DFT results

Fe1 O8 Rb1 S2 (P3̄), V_O⁰ defect (4-fold site), 36-atom cell, chemical potentials of the pure elements by r2SCAN+rVV10 (remark: not the ground state) -> defect formation energy 2.76 eV
In4 Ir2 Y5 (Pbam), In_Ir⁰ defect, 44-atom cell, chemical potentials of the pure elements by OFR2 (remark: doubtful: it includes the strain energy of another functional's geometry) -> defect formation energy 1.01 eV
Cr1 Cu1 S2 (R3m), Crᵢ⁰ defect, 28-atom cell, chemical potentials of the pure elements by PET-OMat-S (machine-learned potential) -> defect formation energy 1.51 eV
Ge3 Se2 Sn3 Te4 (P1), Seᵢ⁰ defect, 24-atom cell, chemical potentials of the pure elements by rVV10 -> defect formation energy 1.49 eV
Hf3 Pt1 Se8 (P3̄m1), Hfᵢ⁰ defect, 36-atom cell, chemical potentials of the pure elements by r2SCAN (remark: doubtful: it includes the strain energy of another functional's geometry) -> defect formation energy -0.40 eV
Bi2Sb4S2Te7 (P3m1), neutral Sb vacancy (site 3 of 4), 45-atom cell, from the pure elements by TM (remark: doubtful: it includes the strain energy of another functional's geometry) -> defect formation energy 1.24 eV
Ca2InGaN2 (P4mm), neutral H interstitial, 24-atom cell, from the pure elements by PBEsol -> defect formation energy -0.42 eV
SnTeS4, neutral Te vacancy in a sheet, 36-atom cell, from the pure elements by PBEsol -> defect formation energy 3.54 eV
In1 La12 Y3 (P4/mmm), V_La⁰ defect (site 3 of 5), 32-atom cell, chemical potentials of the pure elements by PET-OMat-S (machine-learned potential) -> defect formation energy 1.62 eV
Pt3 Ru5 (Cmm2), V_Ru⁰ defect (next to 4 Pt and 8 Ru), supercell of 32 atoms, under ruthenium-rich conditions by r2SCAN+SOC (remark: doubtful: it includes the strain energy of another functional's geometry) -> defect formation energy 1.44 eV
C2 Si1 Ta2 V1 (I4mm), Vac_Si⁰ defect, 30-atom cell, chemical potentials of the pure elements by PBEsol -> defect formation energy 1.70 eV
As1 La2 Pd4 Sb3 (P4̄m2), V_La⁰ defect, 30-atom cell, chemical potentials of the pure elements by MS1 (remark: doubtful: it includes the strain energy of another functional's geometry) -> defect formation energy 4.43 eV
Cu2 I4 Zn1 (I4̄2m), I_Cu⁰ defect, 35-atom cell, chemical potentials of the pure elements by HSE06 (remark: doubtful: it includes the strain energy of another functional's geometry) -> defect formation energy 1.91 eV
Mo3 Te8 Ti1 (Pmm2), V_Te⁰ defect (site 2 of 4), 24-atom cell, chemical potentials of the pure elements by LDA (remark: doubtful: it includes the strain energy of another functional's geometry) -> defect formation energy 3.52 eV
MgPd4Sb (C2/m), neutral Pd-on-Mg antisite, 36-atom cell, from the pure elements by PET-OMat-S (machine-learned potential) -> defect formation energy 1.11 eV
Pt3 S4 Se4 Sn1 (Cm), V_Pt⁰ defect (next to 3 S and 3 Se), 36-atom cell, chemical potentials of the pure elements by rVV10 (remark: doubtful: the cell, or its vacuum, may be too small for this result) -> defect formation energy 2.73 eV
Cu4 Ga3 O8 Sc1 (P2/m), V_O⁰ defect (site 2 of 4), 32-atom cell, chemical potentials of the pure elements by HSE06 (remark: doubtful: it includes the strain energy of another functional's geometry) -> defect formation energy 4.88 eV
double perovskite Rb₂NaInF₆, Rbᵢ⁰ defect, 30-atom cell, chemical potentials of the pure elements by r2SCAN (remark: doubtful: a missing or small moment may come from starting with too little spin, or none) -> defect formation energy 3.84 eV
C4 Si1 V16 (C2/m), Vac_V⁰ defect (site 3 of 6), 42-atom cell, chemical potentials of the pure elements by BLYP (remark: doubtful: it includes the strain energy of another functional's geometry) -> defect formation energy 1.00 eV
Hf5 N6 Ti1 (R32), V_Hf⁰ defect (site 2 of 2), 48-atom cell, chemical potentials of the pure elements by HSE06 (remark: doubtful: it includes the strain energy of another functional's geometry) -> defect formation energy 4.23 eV
Cu2 Sc1 Si1 (Cmcm), V_Si⁰ defect, 32-atom cell, chemical potentials of the pure elements by PBEsol -> defect formation energy 2.32 eV
Ba1 Hf2 O6 Pb1 (Amm2), V_O⁰ defect (2-fold site), 30-atom cell, chemical potentials of the pure elements by r2SCAN -> defect formation energy 5.56 eV
CaInGaF6 (P312), neutral H interstitial, 27-atom cell, from the pure elements by PBEsol -> defect formation energy 1.86 eV
Ge1 Pt4 Si3 Y2 (P4̄m2), Y_Pt⁰ defect (site 1 of 3), 30-atom cell, chemical potentials of the pure elements by PBEsol -> defect formation energy 1.77 eV
P5 Sb1 (Cm), V_P⁰ defect (site 2 of 5), supercell of 60 atoms, under antimony-rich conditions by rVV10 -> defect formation energy 1.25 eV
Bi1 In9 Sn2 (P4/mmm), Cᵢ⁰ defect, 24-atom cell, chemical potentials of the pure elements by r2SCAN (remark: doubtful: the cells may differ in a second way, such as a distortion that only some of them made, so their differences needn't come from the stated change) -> defect formation energy 2.62 eV
Ti2MnIr2NiAl2 (P-4m2), neutral Ir vacancy (site 1 of 2), 32-atom cell, from the pure elements by HSE06 (remark: doubtful: it includes the strain energy of another functional's geometry) -> defect formation energy 4.04 eV
Mg2Ru2P (C2/m), neutral O interstitial, 30-atom cell, from the pure elements by PBEsol -> defect formation energy -2.28 eV
Ca1 La2 Mg1 (P4mm), Oᵢ⁰ defect, 32-atom cell, chemical potentials of the pure elements by r2SCAN -> defect formation energy -5.84 eV
CaPt2AlGe (P4/nmm), neutral Ge-on-Al antisite, 30-atom cell, from the pure elements by HSE06 (remark: doubtful: it includes the strain energy of another functional's geometry) -> defect formation energy 0.64 eV
ScPdNi4 (F-43m), neutral Pd-on-Ni antisite, 24-atom cell, from the pure elements by LDA (remark: doubtful: it includes the strain energy of another functional's geometry) -> defect formation energy -0.13 eV
TaRu2RhAl2 (P4mm), neutral Al vacancy (next to 5 Al, 4 Rh, 4 Ru and 1 Ta), 48-atom cell, from the pure elements by r2SCAN+SOC (remark: doubtful: it includes the strain energy of another functional's geometry) -> defect formation energy 3.88 eV